- gaseous RhO(acac), acac: acetylacetonate: ωB97M-V//ωB97X-D3(BJ) ground-state spin multiplicity (2S+1) 3
- gaseous Al(tBu), name: (tert-butyl)aluminium: ωB97M-V//ωB97X-D3(BJ) multiplicity of the electronic ground state 1
- gaseous CrOCl2⁺, cation of: dichlorooxochromium: ωB97M-V//ωB97X-D3(BJ) multiplicity of the electronic ground state 2
- gaseous [CuMe]2: ωB97M-V//PBE0-D3(BJ) ground-state spin multiplicity (2S+1) 1
- gaseous AuMe3(OH2): ωB97M-V//PBE0-D3(BJ) ground-state spin multiplicity (2S+1) 1
- gaseous SbF: ωB97M-V//PBE0-D3(BJ) ground-state spin multiplicity (2S+1) 3
- gaseous IrBr: ωB97M-V//PBE0-D3(BJ) (remark: spin-orbit coupling is treated only roughly) ground-state spin multiplicity (2S+1) 3
- gaseous FeF, name: iron monofluoride: ωB97M-V//ωB97X-D3(BJ) (remark: a ground state's spin is unsure) multiplicity of the electronic ground state 6
- gaseous CoHI: ωB97M-V//PBE0-D3(BJ) (remark: spin-orbit coupling is treated only roughly) ground-state spin multiplicity (2S+1) 4
- gaseous V(NEtMe)2, name: bis(ethylmethylamido)vanadium: ωB97M-V//ωB97X-D3(BJ) multiplicity of the electronic ground state 4
- gaseous Hf(OEt)2, name: diethoxohafnium: ωB97M-V//ωB97X-D3(BJ) multiplicity of the electronic ground state 1
- gaseous SbMe2⁻, anion of: dimethylantimony: ωB97M-V//ωB97X-D3(BJ) multiplicity of the electronic ground state 1
- gaseous SbMe2⁺, cation of: dimethylantimony: ωB97M-V//ωB97X-D3(BJ) multiplicity of the electronic ground state 1
- gaseous VEtCl3⁺, cation of: trichloro(ethyl)vanadium: ωB97M-V//ωB97X-D3(BJ) multiplicity of the electronic ground state 1
- gaseous Ru(tfac)2, tfac: trifluoroacetylacetonato: ωB97M-V//PBE0-D3(BJ) ground-state spin multiplicity (2S+1) 3
- gaseous [Cu(OAc)]2: ωB97M-V//PBE0-D3(BJ) ground-state spin multiplicity (2S+1) 1